Computed values

Sc4In3N7 in R3m, No. 160 by DFT (LDA) => conduction-band effective mass 0.49 m₀